First-principles data

[LDA (VWN)] Hf2SeS (Imm2): near-Fermi-level density of states (DOS, window half-width ≈ 0.2 eV) = 0.079 states/eV per atom
[DFT (PBEsol)] tetragonal NbInBa2O6 (P4/mmm, #123): mean atomic volume = 14.2 A^3/atom
[DFT-LDA] trigonal Sn2TaTe6 (P-3m1, #164): mean atomic volume = 28.2 A^3/atom
[DFT (PBEsol)] wurtzite MgTe, +1.2% equibiaxial strain in (0001): ΔE vs. the undeformed cell = 1.706 meV per atom, ⟨σ_∥⟩ (tension positive) = 0.687 GPa
[GLLB-SC] Bi2S3, sheet: harmonic mean of the directional hole effective masses = 1.099 m_e
[optB88-vdW] hexagonal AlN (P-6m2, #187): lowest optical phonon frequency at Γ (imaginary shown as negative) = -212.7 cm⁻¹
[rev-vdW-DF2] WReS4 (P-3m1) (remark: doubtful): near-Fermi-level density of states (DOS, window half-width ≈ 0.4 eV) = 0.464 states/eV per atom
[DFT-LDA] rhombohedral Ga4PAs2Sb (R3m, #160) (remark: doubtful): near-Fermi-level density of states (DOS, window half-width ≈ 0.2 eV) = 0.022 states/eV per atom
[DFT (PBEsol)] Cs3CuO (P63/mmc), -1% uniaxial strain along [1-100] (remark: doubtful): average Poisson strain = 0.258 %
[PBE+D3(BJ)] orthorhombic AlB3As4 (Imm2, #44): theoretical energy band gap = 0.41 eV
[DFT (PBEsol)] tetragonal RhHf2 (I4/mcm, #140): near-Fermi-level density of states (DOS, window half-width ≈ 0.2 eV) = 1.360 states/eV per atom
[SevenNet-l3i5 (machine-learned potential)] orthorhombic CeY3O4 (Amm2, #38), at 15 GPa: mean atomic volume = 16.6 A^3/atom
[DFT (PBEsol)] cubic AlCo (P213, #198): theoretical density = 6.077 g/cm^3, average nearest-neighbor distance = 2.361 Å, a = 4.545 Å, average nearest-neighbor distance at the 13-coordinate Al site = 2.610 Å; vs measured: AlCo (Pm-3m): density = 6.07 g/cm³ (pycnometric)
[PBE+D3(BJ)] TlCu7O4 (C2/m): harmonic mean of the directional hole effective masses = 0.358 m_e
[DFT-LDA] hexagonal Sn3P4 (P63/m, #176): K_0 = 44 GPa
[r2SCAN meta-GGA] Ti3Ta5C4 (P3m1), -1% biaxial strain in the (0001) plane: near-Fermi-level density of states (DOS, window half-width ≈ 0.4 eV) = 0.585 states/eV per atom, ΔE vs. the undeformed cell = 4.206 meV per atom, ⟨σ_∥⟩ (tension positive) = -5.153 GPa
[r2SCAN+D3(BJ)] trigonal Mo2S3Te (P3m1, #156), -1.5% equibiaxial strain in (0001): theoretical smallest direct gap = 1.123 eV
[DFT (PBEsol)] Bi2O2Se (I4/mmm), +3% uniaxial strain along [001]: lowest optical phonon frequency at Γ (imaginary shown as negative) = 42.39 cm⁻¹
[DFT (PBE)] Zn3SSeTe (P3m1): lowest optical phonon frequency at Γ (imaginary shown as negative) = 39.21 cm⁻¹
[PBE+D3(BJ)] TaMoSe4 (P-3m1): a = 3.354 Å, lattice parameter c = 25.34 Å, theoretical density = 7.978 g/cm^3, average nearest-neighbor distance = 2.562 Å, minimum first-shell coordination distance d_min of Se = 2.542 Å, longest center-to-vertex distance in the Se coordination polyhedron = 2.582 Å
[DFT (PBEsol)] tetragonal Hf2SrBaO6 (P4/mmm, #123), -1.5% equibiaxial strain in (110): a = 4.116 Å, lattice parameter c = 8.125 Å, theoretical density = 8.182 g/cm^3, average nearest-neighbor distance = 2.203 Å, minimum first-shell coordination distance d_min of Ba = 2.873 Å, longest center-to-vertex distance in the Ba coordination polyhedron = 2.947 Å
[PET-MAD-S 1.6 (machine-learned potential)] monoclinic As2GaN3 (Pm, #6): ΔH_f = 0.23 eV atom⁻¹
[DFT (PBEsol)] orthorhombic Cu3InO2 (Cmme, #67): mean atomic volume = 14.9 A^3/atom
[PET-MAD-S 1.6 (machine-learned potential)] trigonal Si3Ge2Sn (P3m1, #156): mean atomic volume = 23.3 A^3/atom
[DFT (PBEsol)] orthorhombic WBi2O6 (Cmce, #64), under uniaxial strain of +2% in the [001] direction: a = 5.327 Å, unit-cell parameter b = 16.52 Å, lattice parameter c = 5.504 Å, theoretical density = 9.567 g/cm^3, average nearest-neighbor distance = 2.056 Å, minimum first-shell coordination distance d_min of O = 1.889 Å; vs measured: unstrained WBi2O6 (Pca21): density = 9.5 g/cm³
[DFT (PBEsol)] hexagonal AlGaIn2S6 (P-6m2, #187), at 2 GPa: a = 3.931 Å, lattice parameter c = 15.16 Å, theoretical density = 4.247 g/cm^3, average nearest-neighbor distance = 2.414 Å, minimum first-shell coordination distance d_min of In = 2.632 Å, longest center-to-vertex distance in the In coordination polyhedron = 2.638 Å
[r2SCAN meta-GGA] orthorhombic CrLiGeO4 (Pnma, #62): largest single-site spin moment (m_max) = 2.900 μB
[DFT (PBE)] tetragonal Pd3Co3FeMn (P4mm, #99), -0.8% equibiaxial strain in (001): net spin moment = 1.60 Bohr magnetons per atom
[BLYP] orthorhombic W5Ti2 (Fmmm, #69): mean atomic volume = 16.8 A^3/atom
[revTPSS] MgSiP2 (Pna21) (remark: doubtful: it includes the strain energy of another functional's geometry): ΔH_f = -0.45 eV atom⁻¹
[DFT (PBEsol)] orthorhombic Co6GeSi5 (Pmm2, #25), under uniaxial strain of -0.75% in the [001] direction: theoretical energy band gap = 0.00 eV
[DFT (PBEsol)] cubic Mn2Zr (Fd-3m, #227), constrained to the ZrV2 lattice: net spin moment = 0.64 Bohr magnetons per atom